{"compound": "SrCa2PN", "space_group": "P4/mmm", "method": "HSE06 + spin-orbit coupling", "undoped carriers of each sign (600 K) [per cm³]": 2.3e+14, "undoped carriers of each sign (900 K) [per cm³]": 2.2e+16}